{"compound": "MgZnO2", "space_group": "P4/mmm", "method": "SCAN", "mixing enthalpy with respect to Fm-3m MgO and Fm-3m ZnO [meV per atom]": -5.685}
{"compound": "MgZn3O4", "space_group": "Pm-3m", "method": "r2SCAN+rVV10", "remark": "doubtful: it includes the strain energy of another functional's geometry", "mixing enthalpy with respect to Fm-3m MgO and Fm-3m ZnO [meV per atom]": -2.164}
{"compound": "Mg₃ZnO₄", "space_group": "Pm-3m", "method": "SCAN", "mixing enthalpy with respect to Fm-3m MgO and Fm-3m ZnO [meV per atom]": -4.171}